Compound; Case; Method; Remark; Result
4H-carborundum; Os on the Si site, most stable configuration of each charge state; HSE; "its two charges lie on unlike sites or axes; not checked against measurements"; "transition level above the valence band top at a hydrostatic volume change of -1.5% (+1/0) 1.057 eV; transition level above the valence band top at a hydrostatic volume change of +1.5% (+1/0) 1.033 eV; transition level above the valence band top at -2% biaxial strain in the (001) plane (+1/0) 0.961 eV; transition level above the valence band top at +2% biaxial strain in the (001) plane (+1/0) 0.969 eV; transition level above the valence band top at -1% strain under uniaxial stress along [100] in the most favourable orientation (+1/0) 0.985 eV; transition level above the valence band top at +1% strain under uniaxial stress along [100] in the most favourable orientation (+1/0) 1.016 eV"
magnesium monoxide; Hf on the Mg site, most stable configuration of each charge state; HSE; "the supercell may bias an open shell's anisotropy; not checked against measurements"; "transition level above the valence band top at a hydrostatic volume change of -1.5% (+2/+1) 5.545 eV; transition level above the valence band top at a hydrostatic volume change of +1.5% (+2/+1) 5.582 eV; transition level above the valence band top at -2% biaxial strain in the (001) plane in the most favourable orientation (+2/+1) 5.463 eV; transition level above the valence band top at +2% biaxial strain in the (001) plane in the most favourable orientation (+2/+1) 5.520 eV; transition level above the valence band top at -1% strain under uniaxial stress along [110] in the most favourable orientation (+2/+1) 5.516 eV; transition level above the valence band top at +1% strain under uniaxial stress along [110] in the most favourable orientation (+2/+1) 5.505 eV"
ferroelectric orthorhombic hafnium(IV) oxide; missing Hf atom next to H at an interstitial site, most stable configuration of each charge state; HSE; not checked against measurements; "transition level above the valence band top at a hydrostatic volume change of -1.5% (-1/-3) 1.744 eV; transition level above the valence band top at a hydrostatic volume change of +1.5% (-1/-3) 1.692 eV; transition level above the valence band top at -2% biaxial strain in the (001) plane (-1/-3) 1.775 eV; transition level above the valence band top at +2% biaxial strain in the (001) plane (-1/-3) 1.648 eV; transition level above the valence band top at -1% strain under uniaxial stress along [100] (-1/-3) 1.741 eV; transition level above the valence band top at +1% strain under uniaxial stress along [100] (-1/-3) 1.694 eV"
gallium mononitride; F on the N site next to O on the N site, most stable configuration of each charge state; HSE; "the pair may not be bound; its two charges lie on unlike sites or axes; not checked against measurements"; "transition level above the valence band top at a hydrostatic volume change of -1.5% (+3/+1) 2.020 eV; transition level above the valence band top at a hydrostatic volume change of +1.5% (+3/+1) 2.074 eV; transition level above the valence band top at -2% biaxial strain in the (001) plane (+3/+1) 1.975 eV; transition level above the valence band top at +2% biaxial strain in the (001) plane (+3/+1) 1.963 eV; transition level above the valence band top at -1% strain under uniaxial stress along [100] in the most favourable orientation (+3/+1) 1.991 eV; transition level above the valence band top at +1% strain under uniaxial stress along [100] in the most favourable orientation (+3/+1) 2.017 eV"
beta-gallium sesquioxide; Mg on the Ga site next to H at an interstitial site, most stable configuration of each charge state; HSE; "the supercell may bias an open shell's anisotropy; not checked against measurements"; "transition level above the valence band top at a hydrostatic volume change of -1.5% (+1/0) 0.481 eV; transition level above the valence band top at a hydrostatic volume change of +1.5% (+1/0) 0.525 eV; transition level above the valence band top at -2% biaxial strain in the (001) plane (+1/0) 0.478 eV; transition level above the valence band top at +2% biaxial strain in the (001) plane (+1/0) 0.425 eV; transition level above the valence band top at -1% strain under uniaxial stress along [100] (+1/0) 0.507 eV; transition level above the valence band top at +1% strain under uniaxial stress along [100] (+1/0) 0.497 eV"